Computed values

Compound	System	Method	Remark	Result
clean 2×1-reconstructed Si(001) surface	band of the Si-H stretch of SiH bonded to Ge and two Si (one mode per cell) at the reacting site after the step SiH2Cl2(g) → SiHCl2* + H* (at the two atoms of one dimer (bare Si and bare Ge)), 2.4 nm² surface cell	DFT (PBEsol)	not checked against measurements; the product may have lower forms	infrared intensity (per cell, field normal to the surface) 6.8 km/mol
the reaction MoOCl4* → MoCl4* + O* on Mo(111)	-	harmonic transition-state theory on RPBE//rev-vdW-DF2	it probably has a faster way to split; only an estimate, as no saddle converged; a reactant or product has no intact minimum	log10 of the backward rate constant in s⁻¹ (300 °C, per site at unit coverages) 9.0
cyclo-CH(CH₂CH₃)CH₂CH₂CH₂CH₂ adsorbed on Ni(111)	-	r2SCAN+rVV10//rev-vdW-DF2	the same calculation in rev-vdW-DF2 missed its lab check on binding energies	harmonic free energy of adsorption at 10 Pa (200 °C) 0.32 eV; harmonic free energy of adsorption at 10 Pa (300 °C) 0.57 eV; harmonic free energy of adsorption at 10 Pa (400 °C) 0.82 eV
the gas-phase ion-pair formation e⁻ + HiPr-amd → (CH3)2CHNHC(CH3)NC(CH3)2⁺ + H⁻ + e⁻	parent molecule: N,N'-diisopropylacetamidine	B2GP-PLYP-D3(BJ)//ωB97X-D3(BJ)	not checked against measurements	thermochemical threshold energy at 0 K 7.86 eV
amorphous In-Ga-Zn oxide (In:Ga:Zn = 1:4:1)	Zn atom (bonded to 5 O; to 4 O without the defect; 3.94 Å from the defect) at an O vacancy holding two H (charge +2; as one H on metal and a hydroxyl; the missing O was bonded to 1 In and 2 Ga; nearest metals Ga at 1.6 Å, Ga at 2.0 Å, In at 2.6 Å, Ga at 3.2 Å and Ga at 3.3 Å)	r2SCAN meta-GGA	not checked against measurements; a learned potential made the glass; without the cell's charged background, about 0.2 eV higher per unit of positive charge; with the core hole its sign may differ	initial-state Zn 1s binding-energy shift (relative to its element's mean in the defect-free film) -0.06 eV; initial-state Zn 1s binding-energy shift (relative to the same atom without the defect) 0.00 eV
bare wz-ZnO(101̄0)	ligand transfer O* + CCl4 → O-CCl3* + Cl*, which hands Cl to a top Zn atom (originally bonded to 3 O), 1.34 nm² supercell	transition-state theory on rev-vdW-DF2//r2SCAN+rVV10	not checked against measurements	log10 of the rate of crossing the barrier in s⁻¹ (from the gas at 1 Torr, per free site, 150 °C) 0.1; log10 of the rate of crossing the barrier in s⁻¹ (from the gas at 1 Torr, per free site, 250 °C) 0.5; log10 of the rate of crossing the barrier in s⁻¹ (from the gas at 1 Torr, per free site, 350 °C) 0.8; log10 of the rate constant of crossing the barrier in s⁻¹ (from the adsorbed state, 150 °C) 4.2; log10 of the rate constant of crossing the barrier in s⁻¹ (from the adsorbed state, 250 °C) 5.9; log10 of the rate constant of crossing the barrier in s⁻¹ (from the adsorbed state, 350 °C) 7.0
monoclinic (P21/c) ZrO2 with Bi on 12.5% of the cation sites and compensating vacancies on 3.12% of the O sites	stress-free, one quasi-random Zr28Bi4O62 cell	r2SCAN+rVV10	the monoclinic phase is strongly distorted	effective coordination number of Bi 5.2; mean bond length of Bi 2.259 Å; effective coordination number of Zr 6.4; mean bond length of Zr 2.133 Å; effective coordination number of O 3.3; mean bond length of O 2.145 Å
loss of H₂O from ZnCl₂(OH₂) to give ZnCl₂ in the gas phase	-	B2GP-PLYP-D3(BJ)//ωB97X-D3(BJ)	not checked against measurements	bond dissociation energy at 0 K 0.54 eV